Calculated properties

formula; space group; theory; remark; formation energy [eV/atom]; expt.
Sr6Al3GaAs8; P1; DFT (r2SCAN); -; -1.15; -
Pb₂CdSSe₂; I4mm, tetragonal; DFT-LDA; doubtful: it includes the strain energy of another functional's geometry; -0.50; -
ordered Ag₃TeSe₃Br₀.₅Cl₀.₅; R3m, rhombohedral; hybrid DFT (HSE06); -; -0.25; -
potassium hydrogen selenite; P1̄, triclinic; hybrid DFT (HSE06); -; -1.21; KHSeO3 (phase not stated): formation enthalpy = -773.49 kJ/mol, or -1.3361 eV/atom (polycrystal, 298.15 K, solution calorimetry)
KLi₂AcBi₂; P3̄m1, trigonal; DFT (r2SCAN); -; -0.86; -
Rb2KOCl; Cmcm; SevenNet-l3i5 (machine-learned potential); -; -1.38; -
CaMgLa₄S₆; P2/m, monoclinic; DFT (PBEsol); -; -2.05; -
Hf₅ZrCoIn₂; Amm2, orthorhombic; PET-OMat-S (machine-learned potential); -; -0.23; -